Ca2Nb2O7 (C2/m, no. 12) was studied in LDA (remark: doubtful), where its hole mass (harmonic mean over directions) equals 1.727 m_e. Within PBEsol, Al4O8Ti (C2/m, no. 12) is found to have a hole mass (harmonic mean over directions) of 3.728 m_e, a shear modulus (Hill average) of 96.18 GPa, a Young's modulus (Hill average) of 244.1 GPa, a highest zone-centre vibration of the computed cell of 870.8 cm⁻¹, a Poisson's ratio (Hill average) of 0.269 and a longitudinal speed of sound in a polycrystal of 9.258 km/s. As4In2Sr3 (C2/m, no. 12) was studied in r²SCAN+D3(BJ), where its hole mass (harmonic mean over directions) equals 0.419 m_e. Ca2I6V (P-31m, no. 162) was studied in r²SCAN+D3(BJ) (remark: doubtful), where its hole mass (harmonic mean over directions) equals 3.045 m_e. Within PBEsol, AlB4N5 (Imm2, no. 44) (remark: doubtful) is found to have a hole mass (harmonic mean over directions) of 0.955 m_e. Within r2SCAN, Ge5SSe3Te (R3m, no. 160) is found to have a hole mass (harmonic mean over directions) of 0.393 m_e. Rb3Na3As2 (R-3m) was studied in r²SCAN+SOC (remark: doubtful), where its hole mass (harmonic mean over directions) equals 2.222 m_e. Within PBEsol, AsMg2N3 (Cmc21, no. 36) is found to have a hole mass (harmonic mean over directions) of 1.287 m_e, a shear modulus (Hill average) of 70.17 GPa, a Young's modulus (Hill average) of 179.8 GPa, a Poisson's ratio (Hill average) of 0.281 and a longitudinal speed of sound in a polycrystal of 7.790 km/s. Within r²SCAN+D3(BJ), Mg2Cd2Zn2SeS5 (P1) is found to have a hole mass (harmonic mean over directions) of 0.479 m_e. Within PBEsol, BiF6Rh (R-3, no. 148) is found to have a hole mass (harmonic mean over directions) of 2.827 m_e, a shear modulus (Hill average) of 16.96 GPa, a Young's modulus (Hill average) of 40.42 GPa, an elastic constant C11 of 36.23 GPa and an elastic constant C12 of 2.05 GPa. Within OFR2, S4TeZr (C2/m, no. 12) is found to have a hole mass (harmonic mean over directions) of 0.303 m_e. Within BEEF-vdW, CsHKSb (P3m1, no. 156) (remark: doubtful) is found to have a hole mass (harmonic mean over directions) of 2.654 m_e. Within PBEsol, Br4KRbTl2 (P2/m, no. 10) (remark: doubtful) is found to have a hole mass (harmonic mean over directions) of 1.097 m_e. S3SeTe3Y4 (C2, no. 5) was studied in r2SCAN, where its hole mass (harmonic mean over directions) equals 0.645 m_e and its highest zone-centre vibration of the computed cell equals 312.3 cm⁻¹. Within LDA (VWN), BeLiP (P4/nmm, no. 129) (+1.5% uniaxial deformation along [001]) is found to have a hole mass (harmonic mean over directions) of 0.355 m_e. Ca2Mg2PAsI2 (P2/m) was studied in PBEsol, where its hole mass (harmonic mean over directions) equals 0.354 m_e, its shear modulus (Hill average) equals 23.77 GPa, its Young's modulus (Hill average) equals 58.78 GPa, its highest zone-centre vibration of the computed cell equals 321.2 cm⁻¹, its Poisson's ratio (Hill average) equals 0.237 and its longitudinal speed of sound in a polycrystal equals 4.288 km/s.